At the HSE06+D3 level, C3H9ClSn [P2_1/m, monoclinic] (pressurized to 4 GPa) shows a calculated minimum vertical band gap of 6.403 eV.
At the rev-vdW-DF2 level, V4S6TeSe [P1] shows an E_form of -0.91 eV atom⁻¹.
At the DFT (PBEsol) level, Ag3Zn6Ga2BO12 [I222, orthorhombic] shows a V/N of 11.8 A^3/atom.
According to WC, Pt2Ge [P6_3/mmc, hexagonal] has a density of states within about 0.2 eV of the Fermi energy of 0.475 states/eV per atom.
According to PET-OMat-S (machine-learned potential), NbRu2Al [Pm-3m] has an E_form of -0.56 eV atom⁻¹.
At the r2SCAN meta-GGA level, Sn2Pb3Se2Te3 [R-3m, rhombohedral] shows a calculated density of 7.346 g/cc, an average nearest-neighbor distance ⟨dNN⟩ of 3.139 Å, a lattice parameter a of 4.474 Å, a c of 54.75 Å and a ⟨dNN⟩ (Pb site, 6-fold coordination) of 3.156 Å.
According to r²SCAN+rVV10, C5FeO5 [C2/c, monoclinic] (pressurized to 1.5 GPa) (remark: doubtful) has a hole eff. mass (directional harmonic avg.) of 5.360 m₀.
According to MACE-MPA-0 (machine-learned potential), Pt2Pd3 [I4/mmm, tetragonal] has a wavenumber of the lowest-lying optical phonon at the Brillouin zone centre (negative if imaginary) of 65.73 cm-1.
At the PBEsol+DMFT level, Co4N [Pm-3m] (+1% uniaxial strain along [001]) shows a maximum long-time d-shell magnetic moment in the paramagnetic phase of 1.708 Bohr magnetons and a max. instantaneous d moment of 1.909 Bohr magnetons.
According to PBEsol+DMFT, Co2PtMn [Pmmm, orthorhombic] (remark: not the ground state) has a maximum long-time d-shell magnetic moment in the paramagnetic phase of 2.145 Bohr magnetons and a max. instantaneous d moment of 2.825 Bohr magnetons.
According to r2SCAN meta-GGA, Co4Cu5Ni [P2/m, monoclinic] (under uniaxial strain of +1.6% in the [100] direction) has a magnetization M of 0.79 μB/atom.
According to r2SCAN meta-GGA, Ga6AlPSb6 [Imm2, orthorhombic] (under biaxial strain of -3% in the (001) plane) (remark: doubtful: two programs disagree under PBEsol) has a CBM effective mass of 0.28 m₀.